| compound | case | functional | result |
|---|---|---|---|
| second TS in the aqueous Ga-O bond-breaking reaction between HCl and the Ga(OH)F(H$_2$O)-OGa(OH)$_2$(H$_2$O) cluster model of Ga$_2$O$_3$ | 3 further explicit waters, etchant at 1 mol/L, its parts already together, a path on which the metal first binds the new group; at this point: Ga-O breaks | B3LYP-D4/C-PCM | r(Ga–O_leaving) 2.764 Å; imag. freq. (abs. value) 57 cm-1 |
| 1st TS for Ga-O cleavage with HF$_2$⁻(aq) as the etching species and the Ga(OH)F(H$_2$O)-OGa(OH)$_2$(H$_2$O) cluster standing in for Ga$_2$O$_3$ | 3 further explicit waters, etchant at 1 mol/L, a path on which the metal first binds the new group; at this point: Ga-F forms | B3LYP-D4/C-PCM | r(Ga–O_leaving) 1.894 Å; imag. freq. (abs. value) 126 cm-1; Ga···F distance for the bond being formed 2.593 Å; angle θ between the incipient bond and the bond to the leaving group (LG) 63 deg |
| gaseous Ga(OMe)3⁻ | doublet, anion of: trimethoxogallium | ωB97X-D3(BJ) | Ga(center)–O(ligand) distance 1.872 Å; smallest O–Ga–O bond angle 106 deg; largest O–Ga–O bond angle 107 deg |
| intermediate in the aqueous cleavage of the Ga-O bond of GaF2(H2O)-OGa(OH)2(H2O) (a cluster model of Ga2O3) by H2O2 (keeping its O-O bond) | 3 further explicit waters, etchant at 1 mol/L, a path on which the metal first binds the new group; at this point: with the bond whole and a new group other than water on the metal | B3LYP-D4/C-PCM | r(Ga–O_leaving) 1.985 Å |
| the intermediate in the aqueous cleavage of the Ga-O bond of Ga(OH)2(H2O)-OGa(OH)2(H2O) (a cluster model of Ga2O3) by NH3 | 3 further explicit waters, etchant at 1 mol/L, a path on which the metal first binds the new group; at this point: with the bond whole and a new group other than water on the metal | B3LYP-D4/C-PCM | r(Ga–O_leaving) 1.892 Å; Ga–N bond distance (new bond) 1.993 Å; angle between the newly formed bond and the leaving-group bond 104 deg |
| third transition state in the aqueous cleavage of the Ga-O bond of Ga(OH)2(H2O)-OGa(OH)2(H2O) (a cluster model of Ga2O3) by H2O2 (keeping its O-O bond) | 3 further explicit waters, etchant at 1 mol/L, a path on which the metal first binds the new group; at this point: Ga-O breaks | B3LYP-D4/C-PCM | r(Ga–O_leaving) 2.763 Å; imag. freq. (abs. value) 83 cm-1 |
| the second transition state in the aqueous cleavage of the Ga-O bond of Ga(OH)2(H2O)-OGa(OH)2(H2O) (a cluster model of Ga2O3) by H2PO4⁻ | 3 further explicit waters, etchant at 1 mol/L, a path on which the metal first binds the new group; at this point: Ga-O breaks | B3LYP-D4/C-PCM | r(Ga–O_leaving) 3.061 Å; imag. freq. (abs. value) 78 cm-1 |